First-principles data

crystal & space group & method & result & lab value \\
\hline
RbRuHCl$_{6}$ & #2 & r2SCAN+rVV10 shifted to the HSE06 gap & static index of refraction (electronic only) 2.10; high-frequency dielectric constant 4.39; birefringence in the long-wavelength limit 0.273; optical birefringence at 589 nm 1.360; direct absorption onset at α = 1 μm⁻¹ 1.71 eV; calculated absorption threshold measured from the band-gap energy 0.05 eV & - \\
CaYP$_{7}$O$_{20}$ & #15 & r2SCAN shifted to the HSE06 gap & static index of refraction (electronic only) 1.52; high-frequency dielectric constant 2.31; index of refraction at 589 nm 1.53; birefringence in the long-wavelength limit 0.005; optical birefringence at 589 nm 0.006; reciprocal dispersive power 78 & - \\
AgTcF$_{5}$ & #15 & r2SCAN shifted to the HSE06 gap & static index of refraction (electronic only) 1.69; high-frequency dielectric constant 2.86; index of refraction at 589 nm 1.74; birefringence in the long-wavelength limit 0.115; optical birefringence at 589 nm 0.129; reciprocal dispersive power 18 & - \\
CaHg(CO$_{3}$)$_{2}$ & #148 & r2SCAN shifted to the HSE06 gap & static index of refraction (electronic only) 1.77; high-frequency dielectric constant 3.14; index of refraction at 589 nm 1.80; birefringence in the long-wavelength limit 0.206; optical birefringence at 589 nm 0.223; reciprocal dispersive power 35 & - \\
SnICl & #62 & r2SCAN+rVV10 shifted to the HSE06 gap & static index of refraction (electronic only) 2.49; high-frequency dielectric constant 6.20; index of refraction at 589 nm 2.69; birefringence in the long-wavelength limit 0.251; optical birefringence at 589 nm 0.324; reciprocal dispersive power 9.4 & - \\
C$_{11}$H$_{9}$N$_{3}$O$_{2}$ & #4 & r2SCAN+rVV10 shifted to the HSE06 gap & static index of refraction (electronic only) 2.00; high-frequency dielectric constant 3.99; index of refraction at 589 nm 2.31; birefringence in the long-wavelength limit 0.787; optical birefringence at 589 nm 1.346; direct absorption onset at α = 1 μm⁻¹ 2.47 eV & - \\
C$_{7}$H$_{9}$AgF$_{4}$O$_{4}$S$_{2}$ & #2 & r2SCAN+rVV10 shifted to the HSE06 gap & static index of refraction (electronic only) 1.68; high-frequency dielectric constant 2.83; index of refraction at 589 nm 1.71; birefringence in the long-wavelength limit 0.115; optical birefringence at 589 nm 0.122; reciprocal dispersive power 39 & - \\
CaSc$_{2}$O$_{4}$ & #62 & r2SCAN shifted to the HSE06 gap & static index of refraction (electronic only) 1.97; high-frequency dielectric constant 3.89; index of refraction at 589 nm 2.01; birefringence in the long-wavelength limit 0.049; optical birefringence at 589 nm 0.053; reciprocal dispersive power 41 & - \\
CrF$_{3}$ & #127 & r2SCAN+U shifted to the HSE06 gap & static index of refraction (electronic only) 1.53; high-frequency dielectric constant 2.36; index of refraction at 589 nm 1.55; birefringence in the long-wavelength limit 0.006; optical birefringence at 589 nm 0.007; reciprocal dispersive power 52 & CrF3 (R-3c): refractive index = 1.568 (at 589 nm, in the basal plane) \\
WSb$_{2}$O$_{6}$ & #4 & r2SCAN shifted to the HSE06 gap & static index of refraction (electronic only) 2.31; high-frequency dielectric constant 5.32; index of refraction at 589 nm 2.42; birefringence in the long-wavelength limit 0.217; optical birefringence at 589 nm 0.280; direct absorption onset at α = 1 μm⁻¹ 3.25 eV & WSb2O6 (tungstibite, P21212): refractive index = 2.58 (single crystal, at 589 nm, greatest principal value) \\
RuAs$_{3}$O$_{9}$ & #2 & r2SCAN shifted to the HSE06 gap & static index of refraction (electronic only) 1.81; high-frequency dielectric constant 3.27; index of refraction at 589 nm 1.86; birefringence in the long-wavelength limit 0.119; optical birefringence at 589 nm 0.150; direct absorption onset at α = 1 μm⁻¹ 2.63 eV & - \\
RbAlF$_{4}$ & #127 & r2SCAN shifted to the HSE06 gap & static index of refraction (electronic only) 1.41; high-frequency dielectric constant 2.00; index of refraction at 589 nm 1.42; birefringence in the long-wavelength limit 0.007; optical birefringence at 589 nm 0.007; reciprocal dispersive power 130 & - \\
Na2PdF6 & P321 & r2SCAN shifted to the HSE06 gap & static index of refraction (electronic only) 1.57; high-frequency dielectric constant 2.46; index of refraction at 589 nm 1.59; birefringence in the long-wavelength limit 0.023; optical birefringence at 589 nm 0.025; reciprocal dispersive power 31 & - \\
C$_{7}$H$_{8}$IN & #19 & r2SCAN+rVV10 shifted to the HSE06 gap & static index of refraction (electronic only) 1.84; high-frequency dielectric constant 3.38; index of refraction at 589 nm 1.89; birefringence in the long-wavelength limit 0.109; optical birefringence at 589 nm 0.125; reciprocal dispersive power 21 & - \\
NaInWF$_{6}$ & #163 & r2SCAN+U shifted to the HSE06 gap & static index of refraction (electronic only) 1.64; high-frequency dielectric constant 2.68; index of refraction at 589 nm 1.68; birefringence in the long-wavelength limit 0.011; optical birefringence at 589 nm 0.009; direct absorption onset at α = 1 μm⁻¹ 3.21 eV & - \\
TlCeMo$_{2}$O$_{8}$ & #164 & r2SCAN+U shifted to the HSE06 gap & static index of refraction (electronic only) 1.83; high-frequency dielectric constant 3.34; index of refraction at 589 nm 1.86; birefringence in the long-wavelength limit 0.045; optical birefringence at 589 nm 0.046; reciprocal dispersive power 33 & - \\
Pd(NH3)2(NO2)2 & P-1 & r2SCAN+rVV10 shifted to the HSE06 gap & static index of refraction (electronic only) 1.81; high-frequency dielectric constant 3.29; index of refraction at 589 nm 1.86; birefringence in the long-wavelength limit 0.350; optical birefringence at 589 nm 0.398; reciprocal dispersive power 21 & - \\
molysite (FeCl3) & R-3 & r2SCAN+U+rVV10 shifted to the HSE06 gap & static index of refraction (electronic only) 2.08; high-frequency dielectric constant 4.32; index of refraction at 589 nm 2.24; birefringence in the long-wavelength limit 0.093; optical birefringence at 589 nm 0.145; reciprocal dispersive power 7.1 & - \\
Cs$_{2}$RbPuF$_{6}$ & #225 & r2SCAN shifted to the HSE06 gap & static index of refraction (electronic only) 1.48; high-frequency dielectric constant 2.19; index of refraction at 589 nm 1.49; reciprocal dispersive power 63; direct absorption onset at α = 1 μm⁻¹ 5.32 eV; calculated absorption threshold measured from the band-gap energy 2.11 eV & - \\
Sr$_{4}$NiO$_{6}$ & #167 & r2SCAN+U shifted to the HSE06 gap & static index of refraction (electronic only) 2.16; high-frequency dielectric constant 4.66; index of refraction at 589 nm 2.33; birefringence in the long-wavelength limit 0.016; optical birefringence at 589 nm 0.023; reciprocal dispersive power 6.7 & - \\
Na2MnUSe4 & P2/m & r2SCAN shifted to the HSE06 gap & static index of refraction (electronic only) 2.39; high-frequency dielectric constant 5.69; index of refraction at 589 nm 2.60; birefringence in the long-wavelength limit 0.225; optical birefringence at 589 nm 0.382; direct absorption onset at α = 1 μm⁻¹ 2.39 eV & - \\
Ga$_{3}$O$_{3}$N & #6 & r2SCAN shifted to the HSE06 gap & static index of refraction (electronic only) 1.87; high-frequency dielectric constant 3.49; index of refraction at 589 nm 1.91; birefringence in the long-wavelength limit 0.034; optical birefringence at 589 nm 0.026; direct absorption onset at α = 1 μm⁻¹ 3.11 eV & - \\
LiTlHgF$_{6}$ & #163 & r2SCAN shifted to the HSE06 gap & static index of refraction (electronic only) 1.64; high-frequency dielectric constant 2.70; index of refraction at 589 nm 1.67; birefringence in the long-wavelength limit 0.032; optical birefringence at 589 nm 0.033; reciprocal dispersive power 32 & - \\
Zn$_{2}$InAsO$_{6}$ & #15 & r2SCAN shifted to the HSE06 gap & static index of refraction (electronic only) 1.94; high-frequency dielectric constant 3.77; index of refraction at 589 nm 1.99; birefringence in the long-wavelength limit 0.051; optical birefringence at 589 nm 0.047; reciprocal dispersive power 26 & - \\